rhombohedral CaZnPBr [R-3m] | r²SCAN+rVV10 shifted to the HSE06 gap | calculated onset–gap separation (E_onset − E_gap) 0.80 eV | direct optical absorption onset E_onset at 10 μm⁻¹ 3.48 eV | linear absorption coefficient (direct transitions, 589 nm) 0.00 per μm | ideal PCE at 0.5 μm absorber thickness (direct transitions only) 4.1 %
hexagonal Hf3Ti3GaSb2 [P-62m] | r2SCAN meta-GGA | principal component of the electric field gradient at the antimony site -0.21 ×10²¹ V/m² | Sb quadrupolar asymmetry parameter ηQ 0.00 | absolute value of the nuclear quadrupole coupling constant of antimony 2.80 MHz | highest NQR transition frequency for Sb 0.839 MHz
monoclinic Tl2ZrS3 [P21/m] | r²SCAN+rVV10 | effective mass of holes at 22° to the a-axis 0.18 m_e | hole effective mass along [010] 1.0 m_e | hole mass mh at 11 degrees from [101] 1.2 m_e
tetragonal Sr3Si4 [P42/mnm] | HSE06 hybrid DFT | calculated energy band gap 0.37 eV
orthorhombic Y9C4OI8 [Pmmn] | r²SCAN+rVV10 | real part ε1 of the complex permittivity for 633 nm light 6.6 | absorptive part ε2 of the complex permittivity for 633 nm light 2.2
triclinic C10H11Br3N4NiO [P-1] | r²SCAN+rVV10 | effective electron mass at 4° to the a direction 2.2 m_e | electron mass 10° off the ab-plane normal 9.2 m_e | me* at 15° from the (010) plane normal 27 m_e
W3Fe [Cmmm] | r2SCAN meta-GGA | average volume of tungsten atoms by Bader partitioning 15.8 Å^3 | average volume of iron atoms by Bader partitioning 12.3 Å^3
NbCoSn half-Heusler | r2SCAN meta-GGA | density of states effective mass for electrons 3.1 m_e | conduction band effective density of states Nc at room temperature 1.4e+20 per cm³ | energy offset of the second conduction band from the first 0.09 eV | effective mass of holes 1.2 m_e | hole density-of-states effective mass 6.4 m_e | VB effective density of states at room temperature 4.1e+20 per cm³